formula  case  method  remark  shortest bond length Al-O [Å]  longest bond length Al-O [Å]  bond length Al-I (to the adsorbate) [Å]
pristine α-Al<sub>2</sub>O<sub>3</sub>(0001)  surface Al atom (bonded to 3 O, and to I of the adsorbate; 0.5 Å above the adsorbate-free surface's top heavy atom) beside reacted TiI4 (split into I3Ti (on Al and O) and I (on Al)), coverage 0.73 per nm²  r2SCAN+rVV10  other products may be lower  1.75  1.77  2.55